Simulation summary

We ran transition-state theory on rev-vdW-DF2//r2SCAN+rVV10 on HfCl4 adsorbed on a full inhibitor layer of dichlorodimethylsilane (bound by SiMe2Cl2 + H* → SiC2H6Cl* + HCl; 2.8 per nm²), less one molecule per cell, on amorphous SiO2 with 4.1 OH per nm² (1.45 nm² cell) (remark: not checked against measurements; one patch of a glass that a learned potential made; the slab has a lower form; with estimated vibrations) and found that its Arrhenius activation energy of molecular desorption (250 °C) is 0.67 eV, its log10 of the rate constant of molecular desorption in s⁻¹ (150 °C) is 9.6, its log10 of the rate constant of molecular desorption in s⁻¹ (250 °C) is 11.2 and its log10 of the rate constant of molecular desorption in s⁻¹ (350 °C) is 12.2.